Computed values

MoReS3Te [Pmn21], nanosheet, 1-layer-thick film; vdW-DF-cx (remark: doubtful: the differences between the cells may be largely numerical noise or rounding); density of states within about 0.2 eV of the Fermi level 0.670 states/eV per atom